DFT results

Calculations on a neutral Ru-on-Cu antisite in RuCo2Cu in P4/mmm (32-atom cell, from the pure elements) with r2SCAN (remark: doubtful: it includes the strain energy of another functional's geometry) yield a formation energy E$_f$ of 0.86 eV.

Calculations on a neutral Cd vacancy ($\mathrm{V_{Cd}}$) (site 5 of 7) in rhombohedral Cd$_7$Se$_6$Te in #160 (relative to the pure elements, supercell of 42 atoms) with PBEsol yield a formation energy E$_f$ of 3.27 eV.

Calculations on a neutral O vacancy ($\mathrm{V_{O}}$) in trigonal Ag$_3$O in #162 (24-atom supercell, O-rich conditions) with HSE06 (remark: doubtful: it includes the strain energy of another functional's geometry) yield a formation energy E$_f$ of 0.20 eV.

With LDA, we obtain for a neutral K vacancy ($\mathrm{V_{K}}$) in tetragonal K$_2$AgCuF$_6$ in #139 (relative to the pure elements, supercell of 30 atoms) (remark: doubtful: it includes the strain energy of another functional's geometry) a formation energy E$_f$ of 5.73 eV.

Calculations on a neutral Sr vacancy ($\mathrm{V_{Sr}}$) in rhombohedral SrNiH$_6$ in #166 (relative to the pure elements, supercell of 32 atoms) with PBEsol yield a formation energy E$_f$ of 7.79 eV.

With rMS-RPBEl, we obtain for a neutral native Pd interstitial ($\mathrm{Pd_{i}}$) in hexagonal PdAg$_{15}$ in #187 (32-atom supercell, Ag-rich conditions) (remark: doubtful: it includes the strain energy of another functional's geometry) a formation energy E$_f$ of 3.34 eV.

With r2SCAN, we obtain for a neutral Pd-on-Mo antisite in MoPt6Pd in P4/mmm (32-atom cell, from the pure elements) (remark: doubtful) a formation energy E$_f$ of 0.93 eV.

Calculations on a neutral Cu vacancy (next to 2 Au and 10 Cu) in AuCu5 in P-62m (36-atom cell, Cu-rich) with HSE06 (remark: doubtful: it includes the strain energy of another functional's geometry) yield a formation energy E$_f$ of 0.77 eV.

Calculations on a neutral Al vacancy (site 2 of 5) in WMoAl10 in P312 (36-atom cell, from the pure elements) with MACE-MPA-0 (machine-learned potential) yield a formation energy E$_f$ of 1.55 eV.

With r²SCAN+rVV10, we obtain for a neutral H interstitial ($\mathrm{H_{i}}$) in monoclinic La$_6$SiP$_2$Se$_3$ in #12 (relative to the pure elements, supercell of 36 atoms) (remark: doubtful: it includes the strain energy of another functional's geometry) a formation energy E$_f$ of -0.10 eV.

Calculations on a neutral Ru vacancy ($\mathrm{V_{Ru}}$) in cubic RuRhAl$_2$ in #225 (relative to the pure elements, supercell of 32 atoms) with r²SCAN-L (remark: doubtful: it includes the strain energy of another functional's geometry) yield a formation energy E$_f$ of 1.47 eV.

Calculations on a neutral Ga-on-Fe antisite defect ($\mathrm{Ga_{Fe}}$) (14-fold site) in tetragonal Fe$_8$Ga in #139 (27-atom supercell, Ga-rich conditions) with r2SCAN yield a formation energy E$_f$ of -0.22 eV.